| compound | symmetry | system | theory | result |
|---|---|---|---|---|
| rhombohedral Ba2LaSbO6 | R-3, #148 | 121Sb Mössbauer spectroscopy | r2SCAN | Sb IS vs. InSb 8.02 mm/s; e²qQ for Sb -0.09 mm/s; electric field gradient (EFG) V_zz at antimony nuclei 0.20 ×10²¹ V/m²; quadrupole asymmetry parameter for antimony 0.00 |
| orthorhombic Ti6RhGa5 | Immm, #71 | - | r2SCAN | nearest-neighbour bond length d(Ti–Ga) 2.74 angstrom; nearest-neighbour bond length d(Ti–Rh) 2.75 angstrom; closest Ga–Ga contact distance 2.78 angstrom |
| monoclinic V2FeSi2 | C2/m, #12 | - | HSE06 | calculated electronic band gap 0.00 eV |
| C12H10Co2O11S2 | C2/c | - | r2SCAN+rVV10 | magnitude of the S quadrupole coupling constant 26.1 MHz; highest-frequency S NQR line 13.4 MHz |
| Ba2Ag2NiO2Se2 | I4/mmm | - | r2SCAN shifted to the HSE06 gap | zero-frequency electronic refractive index 2.55; high-frequency dielectric constant 6.48; refractive index at 589 nm 2.90; long-wavelength birefringence 0.298; birefringence at a wavelength of 589 nm 0.932; energy at which direct absorption first reaches 1 per micrometre 1.54 eV |
| rhombohedral Ba2CaBiO6 | R-3, #148 | - | r2SCAN | ρλ figure of merit along the worst transport axis 54.0 ×10⁻¹⁶ Ω m²; current spin polarization -100 % |
| CaFe2Cl8 | C2/c | - | r2SCAN+U+rVV10 shifted to the HSE06 gap | energy at which direct absorption first reaches 1 per micrometre 3.68 eV; calculated onset–gap separation (E_onset − E_gap) 0.06 eV; energy at which direct absorption first reaches 10 per micrometre 3.82 eV; α at 589 nm (direct transitions only) 0.00 per μm; theoretical maximum power conversion efficiency of a 0.5 μm thick solar cell from direct absorption 0.6 % |
| orthorhombic CrO2 (chromium(IV) oxide) | Pnma, #62 | - | r2SCAN+U | ε_2 at 0.5 eV excluding the intraband (Drude) term 21; ε_2 at 0.75 eV excluding the intraband (Drude) term 20; ε_2 at 1 eV excluding the intraband (Drude) term 15; ε_2 at 1.25 eV excluding the intraband (Drude) term 10; ε_2 at 1.5 eV excluding the intraband (Drude) term 6.6; ε_2 at 2 eV excluding the intraband (Drude) term 2.8 |